Computed values

1. hafnium tantalum tungsten nitride (Hf$_{3}$Ta$_{2}$WN$_{6}$) in P-6, hexagonal, +1.2% uniaxial strain along [1-100]: PBE mean strain normal to the load axis -0.300 %
2. NiLiOF in P4/nmm, tetragonal: PBE+U V/N 9.0 Å³/atom
3. CuAu-ordered GaP$_{0.5}$As$_{0.5}$: PBE electron effective mass m* 0.08 m_0
4. ScGe$_{2}$SbSe$_{5}$ in P3m1, trigonal, -0.75% biaxial strain in the (0001) plane: rev-vdW-DF2 computed energy band gap 0.51 eV